Computed values

[r²SCAN] Cu5Mg2Ni (P4/mmm, #123): enthalpy of formation = 0.0 eV per atom
[HSE] sinkankasite (MnAl(HPO4)2(OH)·6H2O): calculated smallest valence-to-conduction band separation at the same k-point = 5.43 eV
[r²SCAN+U] Br8Pu3Tl (R-3m, #166): μ_0M_s = 0.38 T, Fermi-level spin polarization = 100 %
[HSE] CsF6RbW (P-31c, #163): calculated energy gap = 2.1 eV